{"compound": "TiMnO3-II", "system": "biaxially strained by -2.4% in the (0001) plane", "method": "rigid-ion Morse (force field)", "strain energy per atom [meV atom⁻¹]": 14.90, "mean biaxial stress (tension positive) [GPa]": -9.405}
{"compound": "C6H4F8N2O6", "space_group": "P-1", "system": "biaxially strained by -0.8% in the (100) plane", "method": "r2SCAN+rVV10", "strain energy per atom [meV atom⁻¹]": 0.201, "mean biaxial stress (tension positive) [GPa]": -0.328}
{"compound": "Ti3VB4", "space_group": "Cm", "system": "+1.5% uniaxial strain along [100]", "method": "SevenNet-l3i5 (machine-learned potential)", "strain energy per atom [meV atom⁻¹]": 1.832, "uniaxial stress σ (positive in tension) [GPa]": 3.851}
{"compound": "Cu3Au-type PdCu3", "system": "uniaxial strain ε = +1.5% along [110]", "method": "DFT-PBEsol", "strain energy per atom [meV atom⁻¹]": 1.288, "uniaxial stress σ (positive in tension) [GPa]": 2.329}
{"compound": "palladium copper boride (Pd6Cu2B)", "space_group": "Fm-3m", "system": "biaxially strained by +2% in the (001) plane", "method": "DFT-r2SCAN", "remark": "doubtful", "strain energy per atom [meV atom⁻¹]": 3.901}
{"compound": "ε-ditungsten carbide", "system": "uniaxial strain ε = +0.8% along [0001]", "method": "PET-OMat-S (machine-learned potential)", "strain energy per atom [meV atom⁻¹]": 0.715, "uniaxial stress σ (positive in tension) [GPa]": 2.203}
{"compound": "CaCuAsF", "space_group": "P4/nmm", "system": "uniaxial strain ε = -0.5% along [100]", "method": "PET-OMat-S (machine-learned potential)", "strain energy per atom [meV atom⁻¹]": 0.148, "uniaxial stress σ (positive in tension) [GPa]": -0.370}
{"compound": "intermetallic NbCu7", "space_group": "Fm-3m", "system": "(001)-plane biaxial strain: +1.6%, cell clamped out of plane", "method": "DFT-PBEsol", "remark": "doubtful: the cells may be in different spin or electronic states, so their differences needn't come from the stated change", "strain energy per atom [meV atom⁻¹]": -0.387, "mean biaxial stress (tension positive) [GPa]": 4.593}